{"formula": "monoclinic Ga5Te6", "sg": "C2/m", "xc": "MACE-MPA-0 (machine-learned potential)", "Voigt–Reuss–Hill shear modulus [GPa]": 18.09, "Young's modulus E in the Hill approximation [GPa]": 47.34, "Poisson's ratio (Voigt–Reuss–Hill average)": 0.308, "v_L (polycrystal) [km/s]": 3.213, "v_t (polycrystal) [km/s]": 1.692, "θ_D from elastic constants [K]": 188.7}